We ran DFT-r2SCAN on Pd4In3Sn3 (P2/m) and found that its ρ_calc is 9.110 g cm⁻³ and its average nearest-neighbor distance ⟨d_NN⟩ is 2.747 Å.